First-principles data

orthorhombic MnFe₂Co (Imm2) by GGA-PBE → lattice parameter a 2.816 Å, b-axis lattice constant 4.029 Å, cell parameter along the c axis 8.038 Å, ρ_calc 8.214 g/cc, average nearest-neighbor distance 2.451 Å